crystal	space group	system	method	remark	result
silver manganese titanium sulfide AgMnTiS4	Imma	Pb-for-Ag substitution, 1 in every 4 substituted	vdW-DF2	doubtful: it includes the strain energy of another functional's geometry	substitution energy -0.07 eV
Sr6N2OF3 (010) surface	C2/m	11.1 Å thin film	MS1	-	work function Φ 2.80 eV
Ru-Co-Ni compound Ru3Co2Ni2	R-3m	-	PBEsol	without LO-TO splitting	highest-frequency Γ mode without LO–TO splitting 277 cm^-1
sodium copper zirconium sulfide Na2Cu2ZrS4	C2/m	-	PBEsol	-	E_f -1.09 eV per atom
Sc8Se3S3	C2/m	-	r2SCAN	-	D_calc 3.961 g/cm^3; average nearest-neighbor distance 2.576 Å; lattice parameter a 12.81 Å; lattice constant b 7.472 Å; length of lattice vector c 7.428 Å; angle β between the conventional lattice vectors a and c 125.2 deg
ordered Sr0.8Ca0.2S (100) surface	I4/mmm	4.2 Å thin film	HSE06	-	average nearest-neighbor distance 2.769 Å; film thickness (nucleus to nucleus) 2.482 Å; smallest interatomic separation 2.680 Å
Ag2CuSbSe4	I-42m	-	HSE06	-	density of states within about 0.4 eV of the Fermi energy 0.098 states/eV per atom
CrNi2	I4/mmm	(001) surface, 10.7 Å film	r2SCAN	-	work function Φ 4.43 eV
Y-Rh-Zn-Cd compound YRhZn2Cd2	Imm2	-	CAM-B3LYP	doubtful: the cell and its end members may not have kept one structure	E_mix (ref. YRhZn4 and YRhCd4, both F-43m) 38.70 meV/atom
YInSe3	P21/m	-	r2SCAN	-	lattice parameter a 7.324 Å; lattice constant b 4.182 Å; length of lattice vector c 10.71 Å; D_calc 4.722 g/cm^3; average nearest-neighbor distance 2.658 Å; angle β between the conventional lattice vectors a and c 109.2 deg
niobium tungsten telluride NbWTe4	Cm	-	vdW-DF2	doubtful: it includes the strain energy of another functional's geometry	E_f 0.05 eV per atom
Ba3Cu2Si4	C2/m	(001) surface, 8.7 Å film	WC	-	work function Φ 3.01 eV
scandium iron silicide ScFe4Si2	P4_2/mnm	-	PBEsol+DMFT	-	maximum PM-phase persistent d-shell moment 0.641 μB; largest unscreened (instantaneous) d-shell local moment 1.847 μB
MgAl2GeN4	Pm	O-for-N substitution (next to 1 Al, 1 Ge and 2 Mg), 1 in every 16 substituted	optB88-vdW	doubtful: it includes the strain energy of another functional's geometry	substitution energy -1.62 eV
NbSe2Cl2	P-1	sheet, number of layers: 1	r²SCAN+D3(BJ)	-	ionization potential 5.52 eV
Sr4Zr4O11	P1	Ta substituting for Zr (site 4 of 4), 1 in 8	r2SCAN	doubtful: the moment doesn't fit the electron count, so bands are partly filled on this k-mesh	net spin magnetisation per cell 0.629 μB; largest on-site spin moment 0.117 μB
Ti-Au-Zn compound TiAu3Zn3	R-3	(0001) facet, 12.0 Å thin film	HSE06	-	computed band-gap energy 0.00 eV
Sc-Ni-Zn compound Sc2Ni3Zn	P6_3/mmc	(10-10) facet, 8.6 Å thin film	HSE06	-	work function Φ 3.35 eV
XA-type Fe2CoSi (110) surface	-	3.9 Å thin film	r2SCAN	-	average nearest-neighbor distance 2.372 Å; film thickness (nucleus to nucleus) 2.295 Å; smallest interatomic separation 2.355 Å
NiPdIr4Si4	C2/m	-	r2SCAN	-	K0 227 GPa
Sr-Pd-In compound SrPd4In6	I-42m	(001) facet, 10.0 Å thin film	r²SCAN+D3(BJ)-ATM	-	work function Φ 4.20 eV
GeSiC	Cm	neutral C vacancy (site 1 of 2), 36-site supercell	HSE06	-	density of states within about 0.4 eV of the Fermi energy 0.103 states/eV per atom
tantalum tin platinum selenide TaSn2Pt2Se10	P-3m1	neutral Sn on the Pt site, vs. pure elements, 45 atoms/cell	PET-OMat-S (machine-learned potential)	doubtful: it includes the strain energy of another functional's geometry	ΔEf 0.28 eV
cadmium mercury zinc selenide CdHgZn2Se4	P1	In-for-Zn substitution (site 2 of 2), 1 in every 8 substituted	HSE06	-	computed largest spacing between adjacent energy levels near the Fermi level 0.941 eV; computed energy of the lowest unoccupied state relative to the highest occupied state 0.000 eV
Mn-Fe-Ni-Ga compound MnFeNiGa	F-43m	(110) facet, 8.0 Å thin film	TM	doubtful: it includes the strain energy of another functional's geometry	E_surf 2.64 J/m2
Ca2GeS4	Ama2	Al substituting for Ge, 1 in 4	r2SCAN	-	substitution energy -0.41 eV
KSn2Se2S2	P1	-	PET-MAD-S 1.6 (machine-learned potential)	-	VRH shear modulus G 8.36 GPa; VRH Young's modulus 21.65 GPa; highest Γ-point phonon frequency of the simulation cell 357.6 cm^-1; E_mix (ref. KSn2Se4 and KSn2S4, both Cm) 2.23 meV/atom; Poisson's ratio (Hill) 0.296; polycrystalline longitudinal sound velocity 2.772 km/s
Mg-Ag-Bi compound MgAgBi	-	(110) film, roughly 12 Å in thickness, outermost Ag sites occupied by Hg	HSE06	-	computed band-gap energy 0.00 eV
γ-Ni31Si12	-	neutral Si vacancy (site 5 of 5), 43-site supercell	PBEsol	-	density of states within about 0.4 eV of the Fermi energy 0.759 states/eV per atom
Zr-Pb compound Zr5Pb3	P6_3/mcm	-	BEEF-vdW	-	density of states within about 0.4 eV of the Fermi energy 0.739 states/eV per atom
Ni2MnGa	I4/mmm	(100) surface, 5.6 Å film	r2SCAN	-	density of states within about 0.2 eV of the Fermi energy 0.591 states/eV per atom; electron spin polarization in an energy window around EF -21.77 %; largest on-site spin moment 4.104 μB
HfZr7Fe2Ni2As4	Cm	-	PBEsol	-	E_f -0.83 eV per atom